DFT results

Ba4CaTeO8 (Cmmm) by HSE → calculated minimum vertical gap between the valence and conduction bands 4.28 eV
Cu5Au4Si (#65) by r²SCAN → volumetric mass density 13.46 g cm⁻³, energy above the lowest-energy combination of other phases 28 meV/atom, cohesive energy per atom 3.81 eV/atom, total DOS at the Fermi energy 0.28 per eV per atom
LiAuO2 (#12), (20-3) surface plane by r²SCAN (remark: perhaps lowered by a distortion) → specific surface energy 0.52 J m⁻²
K3Fe2Co10As36 (#1) by r²SCAN → K0 119 GPa